DFT results

## Zn3Ga2Se6 (space group No. 146), point defect Li_{Zn}, 1 out of 9
PET-OMAD-S (machine-learned potential) results
substitutional energy: -0.05 eV

## Ti2Al2Hf2C5 (space group No. 166), point defect Si_{C} (5-fold site), 1 out of 15
GAM results
remark: doubtful: it includes the strain energy of another functional's geometry
substitutional energy: 0.26 eV

## Zr3O (space group No. 182), point defect Bi_{Zr}, 1 out of 18
MACE-MPA-0 (machine-learned potential) results
substitutional energy: 0.85 eV

## monoclinic iron(III) arsenate, point defect Ti_{Fe}, 1 out of 8
r2SCAN+rVV10 results
remark: not the ground state; doubtful: it includes the strain energy of another functional's geometry
substitutional energy: -4.54 eV

## SnGaF5 (space group No. 15), point defect Au_{Sn}, 1 out of 4
SevenNet-l3i5 (machine-learned potential) results
substitutional energy: 4.31 eV

## WMo2Al (space group No. 131), point defect Ta_{W}, 1 out of 8
SevenNet-l3i5 (machine-learned potential) results
substitutional energy: -0.31 eV

## MgGeAs2 (magnesium germanium diarsenide) (space group No. 122), point defect Cu_{Mg}, 1 out of 8
HSE06 results
remark: doubtful: it includes the strain energy of another functional's geometry
substitutional energy: 1.95 eV

## Heusler MnCo2Si, point defect As_{Mn}, 1 out of 8
r2SCAN results
substitutional energy: 1.72 eV